Relaxed structures from a DFT study of Mg at the coincidence interface of Cu(111) with Al-terminated wurtzite AlN(0001)

They can include metastable forms and reference structures, such as a clean host or a free molecule. Learned potentials proposed many of the starting structures, and made any amorphous part.

A periodic cell (Al36Cu90MgN36), relaxed in r2SCAN with the first 31 atoms held:
163
Lattice="8.849 2.1896 0 -6.3207 6.5687 0 0 0 24.834" pbc="T T T"
Al -0.415 1.695 21.163
Al 2.532 2.424 21.188
Al 5.483 3.158 21.188
Al -2.521 3.887 21.188
Al 0.422 4.62 21.188
Al 3.372 5.347 21.188
Al -4.635 6.074 21.163
Al -1.684 6.802 21.188
Al 1.267 7.54 21.163
N 2.532 8.752 21.696
N -2.098 2.185 21.773
N 0.848 2.913 21.769
N 1.684 5.836 21.773
N 4.638 6.561 21.769
N -3.369 7.286 21.773
N -0.419 8.024 21.769
N 3.796 3.643 21.854
N -1.261 5.103 21.875
Cu 6.308 2.039 23.657
Cu -1.423 2.164 23.677
Cu 3.806 2.225 23.672
Cu 1.15 2.269 23.657
Cu 2.563 4.343 23.672
Cu 5.019 4.361 23.672
Cu 1.365 6.432 23.677
Cu 3.929 6.621 23.657
Cu -3.725 6.712 23.677
Cu 2.532 8.752 23.653
Cu -0.07 4.348 23.751
Cu -2.51 4.449 23.751
Cu -1.202 6.512 23.751
Cu 5.042 1.444 0.899
Cu -0.019 1.452 0.853
Cu 2.502 1.488 0.882
Cu -1.272 3.619 0.934
Cu 3.796 3.641 0.905
Cu 6.308 3.598 0.881
Cu 1.269 3.661 0.899
Cu 0.028 5.832 0.935
Cu 2.577 5.839 0.881
Cu 5.076 5.82 0.898
Cu -5.043 5.851 0.853
Cu -2.539 5.853 0.935
Cu 1.278 8 0.853
Cu 1.262 0.718 2.942
Cu 7.587 2.9 2.941
Cu 2.535 7.288 2.941
Cu -2.531 2.897 2.97
Cu 0.005 2.903 2.963
Cu 2.53 2.908 2.967
Cu 5.058 2.905 2.966
Cu -3.794 5.094 2.963
Cu -1.262 5.095 2.978
Cu 1.276 5.096 2.97
Cu 3.797 5.095 2.965
Cu -2.531 7.293 2.972
Cu 0.003 7.289 2.964
Cu -1.269 2.165 5.01
Cu 1.263 2.174 5.019
Cu 3.795 2.174 5.029
Cu 6.318 2.17 5.02
Cu -2.531 4.364 5.031
Cu -0.001 4.359 5.031
Cu 2.528 4.358 5.028
Cu 5.052 4.364 5.028
Cu -3.797 6.559 5.011
Cu -1.262 6.551 5.032
Cu 1.272 6.551 5.011
Cu 3.794 6.552 5.019
Cu 2.527 8.741 5.003
Cu -0.004 1.437 7.066
Cu 2.524 1.45 7.081
Cu 5.049 1.43 7.1
Cu -1.271 3.609 7.084
Cu 1.256 3.635 7.099
Cu 3.788 3.629 7.089
Cu 6.307 3.621 7.079
Cu -5.06 5.82 7.067
Cu -2.546 5.829 7.086
Cu 0.014 5.823 7.084
Cu 2.537 5.814 7.079
Cu 5.062 5.819 7.1
Cu 1.263 8.007 7.065
Cu 1.271 0.694 9.113
Cu 7.584 2.913 9.111
Cu 2.504 7.27 9.111
Cu -2.557 2.851 9.169
Cu 0.04 2.865 9.152
Cu 2.532 2.909 9.155
Cu 5.033 2.898 9.154
Cu -3.849 5.062 9.154
Cu 1.308 5.087 9.168
Cu 3.792 5.07 9.155
Cu -2.562 7.318 9.172
Cu -0.003 7.33 9.151
Mg -1.271 5.086 9.285
Cu 2.521 8.732 11.124
Cu 1.277 2.133 11.213
Cu -1.246 2.18 11.204
Cu 6.33 2.198 11.207
Cu -3.798 6.511 11.21
Cu 3.748 6.541 11.213
Cu 1.228 6.556 11.203
Cu 3.792 2.169 11.29
Cu 2.519 4.347 11.289
Cu 5.044 4.359 11.287
Cu -2.564 4.319 11.418
Cu 0.038 4.344 11.414
Cu -1.285 6.59 11.416
Al 2.966 0.739 13.594
Al 0.84 2.91 13.607
Al 3.795 3.642 13.583
Al -4.211 4.381 13.607
Al 6.724 4.376 13.595
Al -1.261 5.101 13.623
Al 1.696 5.813 13.594
Al -0.414 8.017 13.607
Al 2.531 8.753 13.616
N -0.433 1.698 14.248
N -4.625 6.088 14.248
N 1.273 7.523 14.247
N 2.53 2.43 14.255
N 5.478 3.152 14.254
N -2.53 3.889 14.261
N 0.424 4.611 14.261
N 3.378 5.345 14.254
N -1.678 6.807 14.261
Al -0.424 1.698 16.156
Al 2.533 2.427 16.155
Al 5.479 3.157 16.154
Al -2.529 3.887 16.162
Al 0.425 4.612 16.162
Al 3.373 5.344 16.154
Al -4.629 6.08 16.156
Al -1.68 6.808 16.162
Al 1.268 7.53 16.155
N 0.847 2.911 16.77
N 3.795 3.643 16.769
N 6.74 4.375 16.771
N -1.261 5.102 16.77
N 1.688 5.828 16.771
N 4.635 6.562 16.77
N -3.364 7.295 16.772
N -0.417 8.024 16.77
N 2.531 8.752 16.759
Al 0.848 2.913 18.671
Al 3.796 3.643 18.664
Al 6.744 4.376 18.671
Al -1.261 5.103 18.666
Al 1.687 5.83 18.671
Al 4.637 6.561 18.671
Al -3.364 7.292 18.671
Al -0.42 8.024 18.671
Al 2.531 8.752 18.663
N -0.419 1.7 19.261
N 2.538 2.429 19.286
N 5.476 3.161 19.286
N -2.523 3.892 19.287
N 0.419 4.616 19.287
N 3.373 5.34 19.286
N -4.628 6.075 19.261
N -1.679 6.801 19.288
N 1.264 7.533 19.261

A periodic cell (Al36Cu90MgN36), relaxed in r2SCAN with the first 31 atoms held:
163
Lattice="8.849 2.1896 0 -6.3207 6.5687 0 0 0 24.834" pbc="T T T"
Al -0.415 1.695 21.163
Al 2.532 2.424 21.188
Al 5.483 3.158 21.188
Al -2.521 3.887 21.188
Al 0.422 4.62 21.188
Al 3.372 5.347 21.188
Al -4.635 6.074 21.163
Al -1.684 6.802 21.188
Al 1.267 7.54 21.163
N 2.532 8.752 21.696
N -2.098 2.185 21.773
N 0.848 2.913 21.769
N 1.684 5.836 21.773
N 4.638 6.561 21.769
N -3.369 7.286 21.773
N -0.419 8.024 21.769
N 3.796 3.643 21.854
N -1.261 5.103 21.875
Cu 6.308 2.039 23.657
Cu -1.423 2.164 23.677
Cu 3.806 2.225 23.672
Cu 1.15 2.269 23.657
Cu 2.563 4.343 23.672
Cu 5.019 4.361 23.672
Cu 1.365 6.432 23.677
Cu 3.929 6.621 23.657
Cu -3.725 6.712 23.677
Cu 2.532 8.752 23.653
Cu -0.07 4.348 23.751
Cu -2.51 4.449 23.751
Cu -1.202 6.512 23.751
Cu -0.033 1.449 0.852
Cu 5.027 1.439 0.898
Cu 2.486 1.484 0.88
Cu -1.288 3.616 0.932
Cu 3.781 3.638 0.904
Cu 6.294 3.592 0.878
Cu 1.256 3.658 0.9
Cu -5.059 5.847 0.855
Cu -2.556 5.848 0.934
Cu 0.012 5.828 0.936
Cu 2.562 5.835 0.884
Cu 5.06 5.816 0.897
Cu 1.264 7.997 0.855
Cu 1.235 0.709 2.945
Cu 7.564 2.895 2.941
Cu 2.503 7.279 2.95
Cu -2.559 2.886 2.963
Cu -0.024 2.898 2.959
Cu 2.503 2.902 2.963
Cu 5.03 2.896 2.962
Cu -3.826 5.085 2.963
Cu -1.293 5.087 2.978
Cu 1.246 5.09 2.974
Cu 3.768 5.088 2.965
Cu -2.561 7.284 2.97
Cu -0.026 7.281 2.964
Cu -1.308 2.163 5.013
Cu 1.218 2.167 5.006
Cu 3.754 2.163 5.021
Cu 6.288 2.165 5.007
Cu -2.577 4.341 5.022
Cu 2.485 4.347 5.027
Cu 5.008 4.348 5.024
Cu -0.047 4.352 5.035
Cu -3.832 6.54 5.017
Cu -1.306 6.538 5.031
Cu 1.219 6.537 5.027
Cu 3.746 6.54 5.024
Cu 2.492 8.731 5.01
Cu -0.063 1.432 7.065
Cu 2.458 1.437 7.059
Cu 5.018 1.435 7.067
Cu -1.328 3.611 7.1
Cu 1.199 3.621 7.088
Cu 3.729 3.606 7.091
Cu 6.26 3.622 7.07
Cu -5.098 5.803 7.085
Cu -2.584 5.777 7.083
Cu -0.068 5.804 7.115
Cu 2.468 5.796 7.086
Cu 4.991 5.792 7.094
Cu 1.218 7.994 7.068
Cu 1.147 0.678 9.116
Cu -0.061 2.875 9.146
Cu 4.987 2.935 9.142
Cu 7.492 2.891 9.105
Cu 2.46 7.241 9.119
Cu -0.033 7.268 9.147
Cu -2.598 2.89 9.163
Cu 2.434 2.918 9.151
Cu -3.885 5.012 9.175
Cu -1.303 5.03 9.216
Cu 1.193 5.074 9.172
Cu 3.703 5.053 9.158
Mg -2.603 7.254 9.235
Cu 2.411 8.704 11.129
Cu -1.336 2.14 11.193
Cu 1.19 2.111 11.191
Cu 6.22 2.156 11.18
Cu 1.157 6.532 11.223
Cu 3.663 6.513 11.233
Cu -2.614 4.338 11.32
Cu -0.071 4.317 11.32
Cu 2.431 4.33 11.299
Cu 4.976 4.355 11.278
Cu -3.945 6.475 11.313
Cu 3.702 2.172 11.359
Cu -1.341 6.532 11.412
Al 2.996 0.748 13.617
Al -2.104 2.188 13.598
Al 0.863 2.924 13.593
Al 3.816 3.658 13.595
Al -4.184 4.389 13.598
Al -1.239 5.096 13.617
Al 1.718 5.822 13.598
Al -6.29 6.57 13.616
Al -0.393 8.014 13.604
N -0.406 1.706 14.242
N 1.295 7.533 14.246
N 2.55 2.442 14.258
N 5.499 3.152 14.252
N -2.509 3.89 14.259
N 0.447 4.617 14.261
N 3.402 5.359 14.258
N -4.6 6.093 14.251
N -1.652 6.803 14.267
Al -0.406 1.703 16.152
Al 2.548 2.433 16.158
Al 5.496 3.159 16.154
Al -2.513 3.89 16.16
Al 0.441 4.615 16.16
Al 3.39 5.352 16.157
Al -4.612 6.083 16.16
Al -1.662 6.808 16.165
Al 1.284 7.535 16.155
N -2.092 2.187 16.769
N 0.862 2.915 16.772
N 3.812 3.649 16.769
N -4.196 4.377 16.773
N -1.246 5.103 16.772
N 1.703 5.832 16.771
N -6.302 6.567 16.758
N -3.347 7.3 16.771
N -0.402 8.027 16.771
Al -2.097 2.188 18.669
Al 0.856 2.915 18.672
Al 3.805 3.646 18.664
Al -4.203 4.373 18.672
Al -1.252 5.104 18.667
Al 1.695 5.832 18.671
Al -6.309 6.565 18.663
Al -3.356 7.295 18.671
Al -0.411 8.026 18.671
N -0.412 1.702 19.262
N 2.546 2.432 19.286
N 5.484 3.163 19.286
N -2.514 3.893 19.288
N 0.427 4.618 19.288
N 3.381 5.342 19.286
N -4.62 6.077 19.261
N -1.671 6.802 19.288
N 1.273 7.535 19.261

A periodic cell (Al36Cu90MgN36), relaxed in r2SCAN with the first 31 atoms held:
163
Lattice="8.849 2.1896 0 -6.3207 6.5687 0 0 0 24.834" pbc="T T T"
Al -0.415 1.695 21.163
Al 2.532 2.424 21.188
Al 5.483 3.158 21.188
Al -2.521 3.887 21.188
Al 0.422 4.62 21.188
Al 3.372 5.347 21.188
Al -4.635 6.074 21.163
Al -1.684 6.802 21.188
Al 1.267 7.54 21.163
N 2.532 8.752 21.696
N -2.098 2.185 21.773
N 0.848 2.913 21.769
N 1.684 5.836 21.773
N 4.638 6.561 21.769
N -3.369 7.286 21.773
N -0.419 8.024 21.769
N 3.796 3.643 21.854
N -1.261 5.103 21.875
Cu 6.308 2.039 23.657
Cu -1.423 2.164 23.677
Cu 3.806 2.225 23.672
Cu 1.15 2.269 23.657
Cu 2.563 4.343 23.672
Cu 5.019 4.361 23.672
Cu 1.365 6.432 23.677
Cu 3.929 6.621 23.657
Cu -3.725 6.712 23.677
Cu 2.532 8.752 23.653
Cu -0.07 4.348 23.751
Cu -2.51 4.449 23.751
Cu -1.202 6.512 23.751
Cu -0.005 1.458 0.854
Cu 2.517 1.495 0.881
Cu 5.057 1.451 0.9
Cu -1.258 3.626 0.935
Cu 3.81 3.648 0.904
Cu 6.323 3.604 0.883
Cu 1.283 3.668 0.897
Cu 0.043 5.84 0.933
Cu 2.593 5.846 0.878
Cu 5.091 5.825 0.898
Cu -5.028 5.858 0.853
Cu -2.524 5.86 0.934
Cu 1.292 8.009 0.854
Cu 1.291 0.729 2.943
Cu 7.616 2.917 2.947
Cu 2.562 7.3 2.94
Cu -2.501 2.911 2.971
Cu 0.034 2.916 2.963
Cu 2.558 2.921 2.963
Cu 5.086 2.919 2.965
Cu -3.765 5.107 2.96
Cu -1.232 5.11 2.976
Cu 1.305 5.11 2.967
Cu 3.826 5.108 2.962
Cu -2.502 7.306 2.971
Cu 0.032 7.305 2.963
Cu -1.226 2.192 5.02
Cu 1.306 2.188 5.015
Cu 3.838 2.194 5.026
Cu 6.362 2.195 5.022
Cu -2.486 4.387 5.028
Cu 0.042 4.379 5.026
Cu 2.572 4.376 5.02
Cu 5.096 4.383 5.027
Cu -6.28 6.567 5.002
Cu -3.75 6.575 5.013
Cu -1.219 6.575 5.031
Cu 1.307 6.568 5.014
Cu 3.837 6.572 5.01
Cu 0.047 1.455 7.061
Cu 2.585 1.473 7.08
Cu 5.108 1.468 7.097
Cu -1.215 3.656 7.093
Cu 1.318 3.65 7.079
Cu 3.846 3.654 7.088
Cu 6.365 3.659 7.089
Cu -4.999 5.844 7.063
Cu 0.053 5.84 7.088
Cu 2.594 5.84 7.06
Cu 5.117 5.846 7.088
Cu -2.479 5.855 7.088
Cu 1.31 8.025 7.069
Cu 1.339 0.737 9.107
Cu 0.073 2.908 9.121
Cu 7.638 2.918 9.111
Cu -3.726 5.109 9.141
Cu 1.353 5.128 9.116
Cu 3.871 5.112 9.133
Cu 2.594 7.303 9.096
Cu -2.454 2.93 9.178
Cu 2.593 2.939 9.156
Cu 5.11 2.934 9.156
Cu -1.222 5.127 9.154
Cu -2.471 7.32 9.162
Cu 0.045 7.294 9.159
Cu -6.234 6.585 11.122
Cu -1.18 2.139 11.222
Cu 1.375 2.143 11.233
Cu 6.392 2.195 11.207
Cu -3.724 6.547 11.204
Cu 1.362 6.644 11.206
Cu 3.846 6.588 11.182
Cu 3.864 2.207 11.286
Cu -2.498 4.376 11.333
Mg 0.11 4.404 11.301
Cu 2.671 4.41 11.26
Cu 5.153 4.391 11.284
Cu -1.239 6.615 11.334
Al 2.944 0.736 13.596
Al 0.832 2.853 13.638
Al 3.778 3.632 13.581
Al 6.713 4.373 13.593
Al -1.336 5.121 13.647
Al 1.691 5.815 13.582
Al 4.624 6.556 13.597
Al -0.437 8.002 13.595
Al 2.505 8.736 13.617
N 5.464 3.144 14.246
N 0.387 4.593 14.186
N -4.645 6.076 14.244
N -0.457 1.674 14.268
N 2.522 2.421 14.274
N -2.558 3.875 14.279
N 3.362 5.335 14.253
N -1.708 6.817 14.284
N 1.249 7.511 14.251
Al 5.467 3.15 16.149
Al 0.407 4.605 16.128
Al -0.442 1.685 16.167
Al 2.524 2.419 16.166
Al -2.548 3.877 16.171
Al 3.362 5.337 16.151
Al -4.643 6.071 16.155
Al -1.697 6.809 16.174
Al 1.252 7.524 16.155
N 0.831 2.91 16.758
N 3.786 3.637 16.771
N 6.725 4.367 16.777
N -1.271 5.096 16.76
N 1.669 5.814 16.755
N 4.619 6.556 16.774
N -3.382 7.286 16.78
N -0.43 8.021 16.774
N 2.518 8.74 16.764
Al 0.84 2.913 18.666
Al 3.789 3.64 18.665
Al 6.735 4.371 18.674
Al -1.266 5.098 18.662
Al 1.677 5.823 18.663
Al 4.628 6.557 18.673
Al -3.374 7.287 18.676
Al -0.426 8.022 18.673
Al 2.525 8.746 18.666
N -0.425 1.698 19.259
N 2.529 2.427 19.284
N 5.468 3.157 19.289
N -2.529 3.89 19.285
N 0.411 4.613 19.286
N 3.364 5.336 19.284
N -4.636 6.071 19.265
N -1.685 6.796 19.286
N 1.258 7.527 19.259

A periodic cell (Al36Cu90MgN36), relaxed in r2SCAN with the first 31 atoms held:
163
Lattice="8.849 2.1896 0 -6.3207 6.5687 0 0 0 24.834" pbc="T T T"
Al -0.415 1.695 21.163
Al 2.532 2.424 21.188
Al 5.483 3.158 21.188
Al -2.521 3.887 21.188
Al 0.422 4.62 21.188
Al 3.372 5.347 21.188
Al -4.635 6.074 21.163
Al -1.684 6.802 21.188
Al 1.267 7.54 21.163
N 2.532 8.752 21.696
N -2.098 2.185 21.773
N 0.848 2.913 21.769
N 1.684 5.836 21.773
N 4.638 6.561 21.769
N -3.369 7.286 21.773
N -0.419 8.024 21.769
N 3.796 3.643 21.854
N -1.261 5.103 21.875
Cu 6.308 2.039 23.657
Cu -1.423 2.164 23.677
Cu 3.806 2.225 23.672
Cu 1.15 2.269 23.657
Cu 2.563 4.343 23.672
Cu 5.019 4.361 23.672
Cu 1.365 6.432 23.677
Cu 3.929 6.621 23.657
Cu -3.725 6.712 23.677
Cu 2.532 8.752 23.653
Cu -0.07 4.348 23.751
Cu -2.51 4.449 23.751
Cu -1.202 6.512 23.751
Cu 0.002 1.446 0.855
Cu 5.063 1.439 0.902
Cu 2.523 1.482 0.882
Cu -1.251 3.614 0.934
Cu 3.817 3.636 0.903
Cu 6.33 3.592 0.882
Cu 1.29 3.656 0.897
Cu -5.022 5.846 0.852
Cu -2.517 5.848 0.936
Cu 0.049 5.828 0.934
Cu 2.598 5.833 0.876
Cu 5.098 5.814 0.896
Cu 1.299 7.997 0.855
Cu 1.305 0.705 2.945
Cu 7.629 2.893 2.946
Cu 2.573 7.274 2.939
Cu -2.487 2.888 2.97
Cu 0.048 2.892 2.962
Cu 2.573 2.896 2.962
Cu 5.1 2.895 2.967
Cu -3.754 5.084 2.96
Cu -1.219 5.086 2.979
Cu 1.318 5.086 2.967
Cu 3.842 5.085 2.958
Cu -2.489 7.281 2.975
Cu 0.044 7.28 2.968
Cu -1.205 2.16 5.018
Cu 1.327 2.154 5.012
Cu 3.857 2.159 5.028
Cu 6.382 2.161 5.025
Cu 0.062 4.344 5.03
Cu 2.6 4.344 5.011
Cu -2.475 4.356 5.024
Cu 5.12 4.35 5.027
Cu -6.263 6.526 4.996
Cu -3.731 6.541 5.021
Cu -1.2 6.537 5.04
Cu 1.322 6.528 5.022
Cu 3.851 6.535 5.011
Cu 0.076 1.399 7.049
Cu 2.606 1.43 7.088
Cu 5.134 1.421 7.096
Cu -1.211 3.622 7.085
Cu 1.365 3.616 7.064
Cu 3.884 3.61 7.083
Cu 6.404 3.616 7.095
Cu -4.974 5.792 7.063
Cu -2.453 5.808 7.106
Cu 0.074 5.78 7.116
Cu 2.613 5.792 7.071
Cu 5.132 5.799 7.088
Cu 1.335 7.973 7.069
Cu 1.407 0.645 9.115
Cu 7.663 2.836 9.12
Cu -3.69 5.035 9.148
Cu 3.877 5.049 9.14
Cu 2.631 7.252 9.104
Cu -2.479 2.856 9.186
Mg 0.108 2.885 9.22
Cu 2.682 2.876 9.156
Cu 5.158 2.872 9.157
Cu -1.202 5.102 9.217
Cu 1.38 5.106 9.161
Cu 0.074 7.25 9.155
Cu -2.431 7.267 9.171
Cu -6.197 6.516 11.122
Cu 6.444 2.145 11.214
Cu -3.669 6.466 11.215
Cu 1.373 6.54 11.199
Cu 3.885 6.504 11.179
Cu -1.137 2.093 11.325
Cu 1.435 2.076 11.292
Cu 3.925 2.119 11.297
Cu -2.412 4.289 11.319
Cu 2.619 4.313 11.255
Cu 5.154 4.319 11.293
Cu -1.147 6.522 11.321
Cu 0.13 4.348 11.41
Al 2.933 0.746 13.594
Al 8.817 2.192 13.615
Al 0.799 2.916 13.614
Al 3.768 3.643 13.579
Al 6.687 4.382 13.626
Al -1.289 5.111 13.609
Al 1.67 5.819 13.599
Al 4.622 6.578 13.596
Al -0.449 8.018 13.597
N 3.358 5.351 14.244
N -4.657 6.091 14.243
N 1.242 7.53 14.245
N -0.465 1.702 14.26
N 2.496 2.438 14.253
N 5.444 3.151 14.262
N -2.554 3.9 14.264
N 0.396 4.62 14.258
N -1.71 6.811 14.258
Al 3.357 5.348 16.148
Al -0.444 1.701 16.165
Al 2.511 2.431 16.154
Al 5.457 3.158 16.16
Al -2.547 3.894 16.163
Al 0.405 4.618 16.16
Al -4.649 6.082 16.152
Al -1.7 6.811 16.158
Al 1.248 7.535 16.153
N 2.937 0.729 16.768
N 5.884 1.457 16.771
N 8.833 2.185 16.76
N 0.827 2.916 16.771
N 3.774 3.647 16.769
N 6.719 4.379 16.772
N -1.279 5.107 16.772
N 1.672 5.831 16.766
N 4.617 6.566 16.769
Al 0.838 2.916 18.671
Al 3.784 3.645 18.664
Al 6.732 4.378 18.672
Al -1.271 5.105 18.667
Al 1.678 5.832 18.668
Al 4.627 6.562 18.67
Al -3.375 7.294 18.669
Al -0.43 8.025 18.671
Al 2.522 8.753 18.664
N -0.429 1.702 19.26
N 2.528 2.43 19.286
N 5.466 3.162 19.286
N -2.532 3.894 19.287
N 0.41 4.618 19.287
N 3.364 5.341 19.286
N -4.637 6.077 19.261
N -1.689 6.803 19.288
N 1.255 7.534 19.261

A periodic cell (Al36Cu90MgN36), relaxed in r2SCAN with the first 31 atoms held:
163
Lattice="8.849 2.1896 0 -6.3207 6.5687 0 0 0 24.834" pbc="T T T"
Al -0.415 1.695 21.163
Al 2.532 2.424 21.188
Al 5.483 3.158 21.188
Al -2.521 3.887 21.188
Al 0.422 4.62 21.188
Al 3.372 5.347 21.188
Al -4.635 6.074 21.163
Al -1.684 6.802 21.188
Al 1.267 7.54 21.163
N 2.532 8.752 21.696
N -2.098 2.185 21.773
N 0.848 2.913 21.769
N 1.684 5.836 21.773
N 4.638 6.561 21.769
N -3.369 7.286 21.773
N -0.419 8.024 21.769
N 3.796 3.643 21.854
N -1.261 5.103 21.875
Cu 6.308 2.039 23.657
Cu -1.423 2.164 23.677
Cu 3.806 2.225 23.672
Cu 1.15 2.269 23.657
Cu 2.563 4.343 23.672
Cu 5.019 4.361 23.672
Cu 1.365 6.432 23.677
Cu 3.929 6.621 23.657
Cu -3.725 6.712 23.677
Cu 2.532 8.752 23.653
Cu -0.07 4.348 23.751
Cu -2.51 4.449 23.751
Cu -1.202 6.512 23.751
Cu -0.017 1.448 0.855
Cu 5.044 1.439 0.899
Cu 2.502 1.483 0.88
Cu -1.269 3.616 0.932
Cu 3.798 3.636 0.902
Cu 6.312 3.592 0.88
Cu 1.272 3.657 0.897
Cu -5.042 5.846 0.854
Cu -2.539 5.849 0.933
Cu 0.03 5.829 0.935
Cu 2.579 5.835 0.88
Cu 5.078 5.814 0.895
Cu 1.28 7.997 0.856
Cu 1.266 0.706 2.945
Cu 7.593 2.894 2.949
Cu 2.536 7.278 2.948
Cu -2.521 2.888 2.964
Cu 0.011 2.895 2.961
Cu 2.534 2.898 2.96
Cu 5.064 2.895 2.961
Cu -3.792 5.079 2.958
Cu -1.26 5.089 2.974
Cu 1.279 5.09 2.969
Cu 3.802 5.085 2.959
Cu -2.529 7.282 2.969
Cu 0.007 7.282 2.967
Cu -1.254 2.163 5.021
Cu 1.272 2.156 5.01
Cu 3.802 2.159 5.017
Cu 6.326 2.162 5.023
Cu 2.534 4.344 5.016
Cu -2.524 4.35 5.027
Cu -0.003 4.354 5.021
Cu 5.07 4.353 5.01
Cu -3.788 6.526 5.007
Cu -1.26 6.542 5.036
Cu 1.267 6.535 5.026
Cu 3.793 6.531 5.017
Cu 2.533 8.727 5.013
Cu 0.016 1.428 7.08
Cu 2.54 1.397 7.051
Cu 5.053 1.429 7.1
Cu -1.266 3.617 7.103
Cu 1.25 3.619 7.062
Cu 3.818 3.622 7.054
Cu 6.334 3.62 7.077
Cu -5.051 5.783 7.069
Cu -2.519 5.794 7.103
Cu -0.006 5.803 7.104
Cu 2.529 5.78 7.085
Cu 5.067 5.802 7.085
Cu 1.265 7.987 7.075
Cu 1.263 0.638 9.114
Cu 5.105 2.889 9.143
Cu 7.597 2.876 9.114
Cu 3.811 5.098 9.142
Cu 2.518 7.235 9.113
Cu -2.538 2.878 9.168
Cu -0.031 2.871 9.159
Mg 2.545 2.874 9.202
Cu -1.257 5.049 9.211
Cu -3.776 5.059 9.156
Cu 1.24 5.093 9.167
Cu -2.488 7.217 9.172
Cu -0.007 7.265 9.156
Cu 2.521 8.691 11.131
Cu -1.265 2.124 11.215
Cu 6.34 2.147 11.202
Cu -3.792 6.506 11.218
Cu 1.256 6.53 11.216
Cu 3.776 6.528 11.202
Cu 1.238 2.072 11.274
Cu -2.534 4.312 11.327
Cu 0.019 4.304 11.316
Cu 5.041 4.326 11.268
Cu -1.251 6.51 11.32
Cu 3.834 2.112 11.351
Cu 2.52 4.352 11.351
Al -0.001 0.005 13.62
Al 2.957 0.746 13.605
Al 0.835 2.93 13.619
Al 3.793 3.645 13.597
Al -4.205 4.387 13.596
Al 6.722 4.38 13.598
Al -1.264 5.106 13.599
Al 1.694 5.824 13.608
Al -0.424 8.014 13.599
N -4.63 6.089 14.248
N 1.266 7.535 14.248
N -0.433 1.708 14.252
N 2.524 2.438 14.265
N 5.477 3.153 14.254
N -2.529 3.894 14.254
N 0.417 4.626 14.264
N 3.381 5.353 14.253
N -1.686 6.806 14.259
Al -0.425 1.703 16.159
Al 2.53 2.431 16.163
Al 5.478 3.159 16.155
Al -2.529 3.892 16.156
Al 0.421 4.619 16.163
Al 3.374 5.349 16.155
Al -4.631 6.081 16.156
Al -1.683 6.809 16.159
Al 1.265 7.536 16.155
N 0.844 2.917 16.772
N 3.795 3.647 16.77
N 6.738 4.379 16.77
N -1.264 5.106 16.772
N 1.688 5.833 16.769
N 4.636 6.565 16.769
N -3.366 7.297 16.772
N -0.421 8.026 16.77
N 2.529 8.756 16.759
Al -2.107 2.189 18.67
Al 0.847 2.916 18.672
Al 3.795 3.645 18.665
Al -1.263 5.105 18.667
Al 1.686 5.832 18.67
Al 4.637 6.562 18.67
Al -3.365 7.293 18.671
Al -0.421 8.026 18.671
Al 2.53 8.754 18.664
N -0.42 1.702 19.261
N 2.537 2.431 19.286
N 5.475 3.162 19.286
N -2.523 3.893 19.288
N 0.418 4.619 19.288
N 3.372 5.342 19.286
N -4.629 6.076 19.261
N -1.68 6.803 19.288
N 1.263 7.535 19.261
